We ran PBEsol on ScSbS2 [C2/c] and found that its average bond length from Sb to its 2 closest atoms is 2.674 Å. We ran r2SCAN on orthorhombic As3Fr8Pd4Sb [Imm2] and found that its average bond length from Sb to its 2 closest atoms is 2.614 Å. When Rb4SbAsSn2H2 [Pm] is calculated with HSE06, the average bond length from Sb to its 2 closest atoms is 2.868 Å and the average bond length from As to its 2 closest atoms is 2.745 Å.